{"compound": "Si: silicon with 1 B added and 4 Si removed, in charge state −2, structure 2e0083", "method": "PBEsol", "net change in energy since the start [eV]": -1.65}
{"compound": "GaN: GaN with 1 In, 2 N and 1 Si added, and 2 Ga removed, in charge state +1, structure 42f30b", "method": "PBEsol", "net change in energy since the start [eV]": -0.60}
{"compound": "HfO2: monoclinic HfO2 with 1 Mg and 1 O added, in charge state +2, structure a2a6f1", "method": "PBEsol", "net change in energy since the start [eV]": -0.31}
{"compound": "ZrO2: monoclinic ZrO2 with 2 O, 1 Si and 1 H added, and 1 Zr removed, in charge state −1, structure 6381ce", "method": "PBEsol", "net change in energy since the start [eV]": 0.61}
{"compound": "Ru: the Ru(0001) surface with 1 C and 3 O added, structure 015be8", "method": "PBEsol", "net change in energy since the start [eV]": 0.15}
{"compound": "CdTe: CdTe with 1 In and 1 P added, and 1 Cd and 2 Te removed, in charge state −2, structure 004d8d", "method": "PBEsol", "net change in energy since the start [eV]": -0.45}
{"compound": "SiO2: α-quartz with 2 O removed, structure 537be4", "method": "PBEsol", "net change in energy since the start [eV]": 0.06}
{"compound": "Al2O3: α-Al2O3 with 1 C and 2 H added, structure 656609", "method": "DFT-r2SCAN", "net change in energy since the start [eV]": -7.60}
{"compound": "SiC: 4H-SiC with 3 C and 1 H added, and 1 Si removed, in charge state +1, structure 81eb8e", "method": "PBEsol", "net change in energy since the start [eV]": -0.09}
{"compound": "TiN: the TiN(001) surface with 3 O added, structure 2f8171", "method": "PBEsol", "net change in energy since the start [eV]": -2.41}
{"compound": "AlN supercell with 1 extra C, 1 extra Sc, 3 extra H and 1 missing Al (configuration 508078)", "method": "PBEsol", "net change in energy since the start [eV]": -0.54}
{"compound": "InAs: the InAs(110) surface with 1 O and 1 Si added, structure 554baa", "method": "PBEsol", "net change in energy since the start [eV]": 1.29}